{"compound": "monoclinic HfZrO4 (hafnium zirconate)", "space_group": "P21/m, no. 11", "system": "(010) facet, 5.4 Å film", "method": "CHGNet 0.3.0 (machine-learned potential)", "γ_surf [J/m2]": 1.16}
{"compound": "orthorhombic MoFe2B4(001) slab", "space_group": "Immm, no. 71", "system": "18.9 Å film", "method": "PET-OMat-S (machine-learned potential)", "γ_surf [J/m2]": 2.40}
{"compound": "orthorhombic CoNiGe2(010) slab", "space_group": "Pmn21, no. 31", "system": "5.3 Å film", "method": "DFT (PBE)", "γ_surf [J/m2]": 1.99}
{"compound": "orthorhombic PdNiGe2(100) slab", "space_group": "Pmn21, no. 31", "system": "14.3 Å film", "method": "r2SCAN meta-GGA", "γ_surf [J/m2]": 1.36}
{"compound": "monoclinic NbWSi4(100) slab", "space_group": "C2/m, no. 12", "system": "4.0 Å film", "method": "DFT (PBE)", "γ_surf [J/m2]": 2.09}
{"compound": "AuTeI", "space_group": "P21/c", "system": "(001) surface, 10.7 Å film", "method": "DFT (PBE)", "remark": "doubtful: it includes the strain energy of another functional's geometry", "γ_surf [J/m2]": 0.16}
{"compound": "cubic InN (indium(III) nitride)", "space_group": "F-43m, no. 216", "system": "(110) facet, 10.6 Å film", "method": "DFT (PBEsol)", "γ_surf [J/m2]": 1.46}
{"compound": "orthorhombic platinum monosilicide(010) slab", "space_group": "Pnma, no. 62", "system": "7.3 Å film", "method": "DFT (PBE)", "γ_surf [J/m2]": 1.42}
{"compound": "rock-salt ZrN", "space_group": "Fm-3m", "system": "(110) surface, 4.8 Å film", "method": "DFT (PBE)", "remark": "doubtful: it includes the strain energy of another functional's geometry", "γ_surf [J/m2]": 2.72}
{"compound": "orthorhombic WMo2(010) slab", "space_group": "Fmmm, no. 69", "system": "8.9 Å film", "method": "DFT (PBEsol)", "γ_surf [J/m2]": 3.28}
{"compound": "tetragonal Cu2TlTe2(101) slab", "space_group": "I4/mmm, no. 139", "system": "7.8 Å film", "method": "SevenNet-0 (machine-learned potential)", "γ_surf [J/m2]": 0.14}
{"compound": "orthorhombic monostrontium ruthenate(001) slab", "system": "5.5 Å film", "method": "DFT (PBE)", "γ_surf [J/m2]": 0.96}
{"compound": "Z phase (NbCrN)", "system": "(100) facet, 6.0 Å film", "method": "PET-OMAD-S (machine-learned potential)", "γ_surf [J/m2]": 3.04}
{"compound": "Si2GeN4", "space_group": "P21/m", "system": "(010) surface, 4.5 Å film", "method": "PBE+D3", "remark": "doubtful: it includes the strain energy of another functional's geometry", "γ_surf [J/m2]": 2.73}
{"compound": "rhombohedral Ca2N (calcium subnitride)", "space_group": "R-3m, no. 166", "system": "(11-20) facet, 3.6 Å film", "method": "DFT (PBE)", "γ_surf [J/m2]": 0.60}
{"compound": "Ta2NbC3", "space_group": "P-62m", "system": "(10-11) surface, 7.5 Å film", "method": "optB88-vdW", "remark": "doubtful: it includes the strain energy of another functional's geometry", "γ_surf [J/m2]": 2.41}
{"compound": "hexagonal CaCdAsBr(11-20) slab", "space_group": "P-6m2, no. 187", "system": "7.2 Å film", "method": "PET-OMAD-S (machine-learned potential)", "γ_surf [J/m2]": 0.15}
{"compound": "beta-elemental tin(001) slab", "system": "4.0 Å film", "method": "SevenNet-l3i5 (machine-learned potential)", "γ_surf [J/m2]": 0.35, "expt.": "Sn (I41/amd): mean surface energy = 0.68 J/m² (at the melting point)"}
{"compound": "4H-zinc(II) sulfide(11-20) slab", "system": "5.7 Å film", "method": "PET-MAD-S 1.6+D3(BJ) (machine-learned potential)", "γ_surf [J/m2]": 0.71}
{"compound": "Mg2HgZnSe4", "space_group": "Cm", "system": "(010) surface, 6.3 Å film", "method": "DFT (PBEsol)", "γ_surf [J/m2]": 0.37}
{"compound": "orthorhombic ZrTiO4 (zirconium titanate)", "space_group": "P21212, no. 18", "system": "(010) facet, 7.7 Å film", "method": "DFT (PBEsol)", "remark": "doubtful: it includes the strain energy of another functional's geometry", "γ_surf [J/m2]": 1.37}
{"compound": "cristobalite silicon dioxide(001) slab", "space_group": "P41212, no. 92", "system": "8.9 Å film", "method": "DFT (PBE)", "γ_surf [J/m2]": 1.91, "expt.": "SiO2 (amorphous): mean surface energy = 0.27 J/m² (surface enthalpy)"}
{"compound": "Ti2CN", "space_group": "P4/mmm", "system": "(110) surface, 8.5 Å film", "method": "DFT (PBE)", "remark": "doubtful: it includes the strain energy of another functional's geometry", "γ_surf [J/m2]": 1.33}
{"compound": "orthorhombic InGaAlSb3(100) slab", "space_group": "Imm2, no. 44", "system": "8.9 Å film", "method": "PBEsol+D3", "remark": "doubtful: it includes the strain energy of another functional's geometry", "γ_surf [J/m2]": 0.68}
{"compound": "orthorhombic Ir2Co3(001) slab", "space_group": "Immm, no. 71", "system": "6.5 Å film", "method": "DFT (PBE)", "γ_surf [J/m2]": 2.69}
{"compound": "monoclinic AuAlAsBr(010) slab", "space_group": "Cc, no. 9", "system": "13.7 Å film", "method": "PET-OMat-S (machine-learned potential)", "γ_surf [J/m2]": 0.22}
{"compound": "Cd3SeTe2", "space_group": "Imm2", "system": "(010) surface, 20.6 Å film", "method": "r²SCAN+D4", "remark": "doubtful: it includes the strain energy of another functional's geometry", "γ_surf [J/m2]": 0.34}
{"compound": "Li3LaCSe", "space_group": "P3m1", "system": "(11-20) surface, 4.0 Å film", "method": "AM05", "remark": "doubtful: it includes the strain energy of another functional's geometry", "γ_surf [J/m2]": 0.71}
{"compound": "NbMo5", "space_group": "P2/m", "system": "(100) surface, 5.5 Å film", "method": "DFT (PBE)", "γ_surf [J/m2]": 3.10}
{"compound": "monoclinic PtPdCu2(010) slab", "space_group": "C2/m, no. 12", "system": "6.8 Å film", "method": "SevenNet-l3i5 (machine-learned potential)", "γ_surf [J/m2]": 1.58}
{"compound": "tetragonal CoNiSi4(110) slab", "space_group": "I41/amd, no. 141", "system": "3.8 Å film", "method": "MACE-MPA-0 (machine-learned potential)", "γ_surf [J/m2]": 1.47}
{"compound": "monoclinic NbWCN(010) slab", "space_group": "Cm, no. 8", "system": "5.8 Å film", "method": "DFT-LDA", "γ_surf [J/m2]": 3.73}